Computed values

Ge(110) surface with all other surface sites capped by H, reaction H2Se(g) → SeH* + H* (dissociative adsorption) at two bonded surface atoms (bare Ge and bare Ge), surface cell area 1.36 nm²
functional: r2SCAN+rVV10
Se-Ge internuclear distance across the new bond in the optimized product structure: 2.39 Å
H-Ge internuclear distance across the new bond in the optimized product structure: 1.54 Å